Within PET-OMat-S+D3(BJ) (machine-learned potential), 1T-SnSSe is found to have an elastic constant C44 of 9.20 GPa and a Poisson's ratio (Hill average) of 0.264.

Within MACE-MPA-0 (machine-learned potential), GaPO4 (gallium phosphate) (I-4, No. 82) is found to have an elastic constant C44 of 20.80 GPa, a Poisson's ratio (Hill average) of 0.163, a longitudinal speed of sound in a polycrystal of 4.254 km/s, a transverse speed of sound in a polycrystal of 2.699 km/s and an elastic Debye temperature of 350.5 K.